Simulation summary

Calculations on orthorhombic bismuth triselenide(100) surface (Pnma, #62) (17.5 Å film) with DFT-LDA yield an ionization energy of 5.42 eV.
Calculations on a slab cut parallel to the (110) plane of aluminum antimonide (about 9 Å thick, with N for the outermost Sb) with r2SCAN meta-GGA yield a theoretical energy gap of 0.00 eV.